Computed values

1. tetragonal Na2BaS2 (I4/mmm, No. 139): PET-OMat-S (machine-learned potential) formation energy from the elements -1.35 eV atom⁻¹
2. MgCdS2 (Pmmn): PET-OMAD-S (machine-learned potential) formation energy from the elements -1.00 eV atom⁻¹
3. monoclinic Pb3CdS4 (C2/m, No. 12): DFT-HSE06 formation energy from the elements -0.58 eV atom⁻¹
4. Ta5NbSi2 (P-4m2): DFT-r2SCAN formation energy from the elements -0.32 eV atom⁻¹
5. trigonal SnHf3CGe3 (P3m1, No. 156): DFT-HSE06 formation energy from the elements 0.51 eV atom⁻¹
6. monoclinic ZrZnGa (C2/m, No. 12): DFT-HSE06 formation energy from the elements -0.54 eV atom⁻¹
7. trigonal HfSSe (P-3m1, No. 164): RPA@r²SCAN formation energy from the elements -1.66 eV atom⁻¹
8. cubic HfPdCu4 (F-43m, No. 216): DFT-PBEsol formation energy from the elements -0.34 eV atom⁻¹
9. tetragonal Mg2AgAu4 (I4/mmm, No. 139): r²SCAN+rVV10 formation energy from the elements -0.30 eV atom⁻¹
10. orthorhombic Mg2CuAl (Amm2, No. 38): rev-vdW-DF2 (remark: doubtful: it includes the strain energy of another functional's geometry) formation energy from the elements -0.06 eV atom⁻¹
11. YNbN2 (P63/mmc): AM05 formation energy from the elements -1.55 eV atom⁻¹
12. Zr2ZnC (R-3m): LAK (remark: doubtful: it includes the strain energy of another functional's geometry) formation energy from the elements -0.61 eV atom⁻¹
13. ScAlN2 (P4/nmm): PET-OMat-S (machine-learned potential) formation energy from the elements -1.53 eV atom⁻¹
14. tetragonal ZrNbRu2 (P4/mmm, No. 123): DFT-PBEsol formation energy from the elements -0.39 eV atom⁻¹
15. ZnHg2O3 (Cc): DFT-PBEsol formation energy from the elements -0.63 eV atom⁻¹
16. Sc6Bi2PS3 (C2/m): PET-OMAD-S (machine-learned potential) formation energy from the elements -1.46 eV atom⁻¹